Computed values

crystal	space group	functional	calculated band gap [eV]
AsCuGa2S2	#119	DFT-HSE06	1.2